First-principles data

[RPBE] Cl diffusion along the Cu(111)/Ru(0001) coincidence interface, matched at 13:12 surface cells, rotated by 16.1°, Ru strained by -2.7% and -2.7% (remark: the same calculation in r2SCAN missed its lab check; an idealized interface): energy penalty for substitutional occupancy by Cl relative to its most stable state there = 0.00 eV, energy of the Cl–vacancy complex on Cu sites above the most stable Cl configuration there = 0.00 eV, energy penalty for Cl as an interstitial or interstitialcy relative to its most stable state there = 1.11 eV
[hybrid DFT (HSE06)] monoclinic (P21/c) ZrO2 with Sr on 3.12% of the cation sites and Nb on 6.25% of the cation sites, stress-free, one quasi-random Zr29Nb2SrO64 cell (remark: not checked against measurements): calculated E_gap (counting any defect levels) = 4.7 eV
[DD-PBE0 on HSE06 geometries] theta-alumina, defect pair of a missing Al atom and N at the O position (v_Al–N_O), charge -1, spin 1/2, on the Al site with 4 O at a mean 1.77 Å and the O site with 3 Al at a mean 1.79 Å, about C1 symmetry, nucleus: O with 3 Al at 1.76 to 1.89 Å, 3.12 Å from the atom with the most spin (remark: this charge is never the stable one): ¹⁷O Fermi contact term = -4.19 MHz, A_dip(¹⁷O) (A∥ = A_iso + 2A_dip) = -2.42 MHz, nuclear quadrupole coupling constant of ¹⁷O = 2.75 MHz, atomic spin population (Voronoi partitioning) = 0.014 electrons
[r2SCAN on HSE06 geometries] zircon-type ZrSiO4, defect pair of H in an interstitial position and P at the Si position (H_i–P_Si), charge -1, spin 1/2, about C1 symmetry, nucleus: O with 1 Si at 1.61 Å and 2 Zr at 2.19 to 2.20 Å, 2.2 Å from the atom with the most spin (remark: this charge is never the stable one): atomic spin population (Voronoi partitioning) = 0.033 electrons
[HSE06-D3(BJ)//r2SCAN+rVV10] H/Si(100)-(2×1) with H-Si-Si-H dimers, etch step (*Si)2(*SiH)Si(OCH3) + HCl(g) → (*Si)2SiCl(OCH3) + *SiH2 (HCl breaking the Si-Si dimer bond), 1.18 nm² cell (remark: not checked against measurements): adsorption energy ΔE_ads of the unreacted species (more negative = more strongly bound) = -0.38 eV, product energy relative to the separated reactants = -0.99 eV
[DFT (r2SCAN)] a-Si3N4 with F and NH after structural rearrangement, one impact of a neutral 50 eV Ar atom, incident at 75° from the normal, on a line that passes 1.95 Å from F 0.4 Å below the top and 1.99 Å from H 0.7 Å above the top, slab at 0 K, at the moment of the greatest force on the projectile (remark: not checked against measurements; one trajectory, not a mean; a learned potential made the glass): E_pot relative to the resting slab plus the isolated projectile = 7.21 eV
[HSE06 on r2SCAN+rVV10 geometries] zinc blende ZnO with Li on 16.7% of the cation sites and Sc on 16.7% of the cation sites, stress-free, one quasi-random Zn32Li8Sc8O48 cell (remark: not checked against measurements): ΔE relative to wurtzite = 22.6 meV per formula unit
[RPBE//rev-vdW-DF2] reaction Rh(C2H4)2(acac)* → Rh(CH3C(O)CHC(CH2)O)(C2H4)2* + H* on Rh(211) precovered with 4.5 Si per nm², 1.78 nm² cell, acac: acetylacetonate (remark: it binds differently on the clean surface): TS energy shift, covered minus clean surface, gas-referenced = 0.37 eV
[transition-state theory on RPBE//r2SCAN+rVV10] OH/H-terminated Si0.5Ge0.5(100) (OH on dimer Si, H on dimer Ge, on alternate sides of the row), etch step (*GeH)(*Si)2Si(OH) + HCl(g) → (*GeH)(*Si)SiCl(OH) + *SiH (HCl breaking the Si-Si back bond), at a site where one Si atom starts bonded to O at 1.66, Si at 2.35, Si at 2.37, Ge at 2.47 Å, 1.22 nm² cell (remark: r2SCAN+rVV10 missed its lab check on barriers; a lower path may exist; one random arrangement of the alloy): log10 of the reaction rate per free site (s⁻¹) from the gas at 1 Torr and 25 °C = -24.9, log10 of the reaction rate per free site (s⁻¹) from the gas at 1 Torr and 250 °C = -13.0, log10 of the reaction rate per free site (s⁻¹) from the gas at 1 Torr and 600 °C = -6.6, log10 of the rate constant (s⁻¹) from the adsorbed state at 25 °C = -16.7
[HSE06 on r2SCAN geometries] amorphous oxide with a metal composition of In:Ga:Zn = 3:2:1, O atom (bonded to 1 In, 1 Ga and 1 Zn; 3.91 Å from the defect) at interstitial H (charge -1; as a hydroxyl; nearest metals Ga at 2.5 Å, In at 2.6 Å, Zn at 2.6 Å, Zn at 3.0 Å and In at 3.1 Å) (remark: such values missed their lab check; a learned potential made the glass; it may ionize in a larger cell; metals trap two of the electrons, and in HSE06 such forms are almost never as stable as charge +1; includes a lasting rearrangement of the glass): oxygen-17 quadrupolar coupling C_Q = 5.35 MHz
[DFT (r2SCAN)] MoC (molybdenum monocarbide) in P-6m2, No. 187, Zn diffusing by the vacancy mechanism, on C's site, paired with a vacancy of C (remark: not checked against measurements; activation energies built on it missed their lab check): Em in the (001) plane = 2.17 eV, upper bound on the 3D migration barrier = 4.84 eV, energy of the highest solute–vacancy exchange transition state above the lowest-energy solute–vacancy pair = 0.94 eV
[PW6B95-D3(BJ)//ωB97X-D3(BJ)] the reactant complex of the gas-phase oxidative addition Ir(Me-amd)(CO)2 + SiH2Cl2 → Ir(Me-amd)(SiH2Cl)Cl(CO)2, singlet; Me-amd: N,N'-dimethylacetamidinate (remark: not checked against measurements): enthalpy change from the free reactants at 298 K = -26.4 kJ/mol